Y2CuAl3 (P63/mmc) was studied in r2SCAN meta-GGA, where its average vacancy-set energy equals 1.69 eV.
Within RPBE, the (112) surface of LaNiGa3 (I4mm) is found to have a hydrogen adsorption energy calculated with the RPBE functional of -0.27 eV, a RPBE-calculated adsorption energy E_ads for OH of -0.76 eV and a RPBE ΔΔE_ads (H − OH) of 0.50 eV.
Sr4GeTe2 (I-42d) was studied in a fit to the RPA's screening (on r²SCAN's bands), where its screening parameter μ equals 1.15 Å⁻¹.
The H interstitial (H_i) in BeSiAs2 (Pna21) was studied in the study of a defect (r²SCAN, against HSE06's band edges), where its defect formation enthalpy at mid-gap E_F under the growth conditions most favourable to the defect equals 1.88 eV.
Within r2SCAN meta-GGA, Y4InN3 (P63/mmc) is found to have a mean atomic volume of 17.9 Å³/atom.
Within r²SCAN+rVV10 (on a learned potential's structures, which DFT didn't relax again where its forces were small, with any size correction from that potential's own relaxations), AgTa2F12 (P-1) (remark: here with no correction for the supercell's size) is found to have a migration barrier E_m for 3D F diffusion by the vacancy mechanism of 0.75 eV.
YZrSb (I4/mmm) was studied in r2SCAN meta-GGA (remark: the magnetic order is undecided), where its max. atomic moment equals 0.10 Bohr magnetons, its saturation magnetic polarisation J_s equals 0.06 T, its unsigned degree of spin polarisation at E_F equals 26 % and its energy gain of the FM state over the most stable alternative spin configuration equals 0.0 meV per magnetic atom.
Ta8InTe (P4/nmm) was studied in r²SCAN+rVV10, where its weighted surface energy of the Wulff shape equals 0.65 J/m^2, its surface area fraction of the dominant form on the equilibrium crystal shape equals 79 %, its flatness of the Wulff polyhedron equals 6.65, its elongation of the crystal's equilibrium form equals 1, its Wulff shape sphericity Ψ equals 0.53 and its energy of formation of a 5 nm nanocrystal equals 0.137 eV/atom.
Within r²SCAN+D4, a (20-1)-oriented surface of BiGeSe2I (C2/m) is found to have a surface energy γ of 0.29 J/m^2.
lyonsite-type Li2Ni2Mo3O12 was studied in r²SCAN+U, where its enthalpy of formation equals -1.93 eV/atom.
A (0001)-oriented surface of CrRh2 (P63/mmc) was studied in r2SCAN meta-GGA, where its work function Φ equals 4.63 eV.
Within HSE06+D3, BiScS3 (Pnma) is found to have a mean atomic volume of 20.2 Å³/atom.